The band of the bend of CH bonded to two C and Mg (mixed with the C-C stretch of CH bonded to two C and Mg; the 2nd highest in wavenumber of 4 such; 2 modes per cell) at the reacting site after the step O-SiMe3* + MgCp2 → O-Mg(C5H5)* + Si(C5H5)Me3 (earlier: SiMe3(NMe2) binds at O-H and loses NMe2 as HNMe2) on Q³ α-cristobalite SiO<sub>2</sub>(101) surface (4.9 SiOH nm⁻²) (1.6 nm² cell) was studied in PBEsol (remark: not checked against measurements; the product may have lower forms; rough, from few k-points), where its infrared intensity (per cell, summed over both in-plane directions) equals 31 km/mol.